cleavage of the WH2F–F bond in gas-phase WH2F2 by ωB97M-V//ωB97X-D3(BJ) (remark: not checked against measurements; a ground state's spin is unsure) -> 0 K bond dissociation energy 5.83 eV
gas-phase dissociation As(SiMe3)Cl2 → As(SiMe3)Cl + Cl by CCSD(T)//ωB97X-D3(BJ) (remark: not checked against measurements) -> 0 K bond dissociation energy 3.20 eV
gas-phase dissociation ZnEt(OSiMe3) → Zn(OSiMe3) + C2H5 by PBE0-D3(BJ)//ωB97X-D3(BJ) (remark: not checked against measurements) -> 0 K bond dissociation energy 2.89 eV
gas-phase dissociation InH2(NMe3) → InH(NMe3) + H by B2GP-PLYP-D3(BJ)//ωB97X-D3(BJ) (remark: not checked against measurements) -> 0 K bond dissociation energy 1.54 eV
reaction SiH3(NCO)(g) → SiH3(g) + NCO(g) by r2SCAN-D4//ωB97X-D3(BJ) (remark: not checked against measurements) -> 0 K bond dissociation energy 4.74 eV
the gas-phase dissociation TeO(OH)2 → Te(OH)2 + O by PBE0-D3(BJ)//ωB97X-D3(BJ) (remark: not checked against measurements) -> 0 K bond dissociation energy 4.05 eV
gas-phase dissociation CH2Ph → C7H6 (SMILES [CH]c1ccccc1) + H, parent molecule: benzyl radical by PBE0-D3(BJ)//ωB97X-D3(BJ) (remark: not checked against measurements; a ground state's spin is unsure) -> 0 K bond dissociation energy 4.59 eV
reaction RhH(CO)4(g) → RhH(CO)3(g) + CO(g) by PBE0-D3(BJ)//ωB97X-D3(BJ) (remark: not checked against measurements) -> 0 K bond dissociation energy 0.86 eV
gas-phase dissociation Si(SiMe3)F2 → Si(SiMe3)F + F by PBE0-D3(BJ)//ωB97X-D3(BJ) (remark: not checked against measurements) -> 0 K bond dissociation energy 5.61 eV
cleavage of the GeHCl–F bond in gas-phase GeHFCl by B2GP-PLYP-D3(BJ)//ωB97X-D3(BJ) (remark: not checked against measurements) -> 0 K bond dissociation energy 3.83 eV
the gas-phase dissociation SiF2(NHtBu) → SiF(NHtBu) + F by PBE0-D3(BJ)//ωB97X-D3(BJ) (remark: not checked against measurements) -> 0 K bond dissociation energy 4.54 eV
the gas-phase dissociation MnBr(CO)3 → Mn(CO)3 + Br by B2GP-PLYP-D3(BJ)//ωB97X-D3(BJ) (remark: not checked against measurements; spin-contaminated) -> 0 K bond dissociation energy 4.39 eV
vapor-phase Ag(PH3) splitting into one silver atom and PH3 by r2SCAN-D4//ωB97X-D3(BJ) (remark: not checked against measurements) -> 0 K bond dissociation energy 0.32 eV
cleavage of the AlClBr–Br bond in gas-phase AlClBr2 by PBE0-D3(BJ)//ωB97X-D3(BJ) (remark: not checked against measurements) -> 0 K bond dissociation energy 4.11 eV
gas-phase dissociation V(NEtMe) → V + NEtMe by B2GP-PLYP-D3(BJ)//ωB97X-D3(BJ) (remark: not checked against measurements; a ground state's spin is unsure) -> 0 K bond dissociation energy 2.77 eV
gas-phase dissociation SiCpF2 → SiF2 + Cp by PBE0-D3(BJ)//ωB97X-D3(BJ) (remark: not checked against measurements) -> 0 K bond dissociation energy 1.17 eV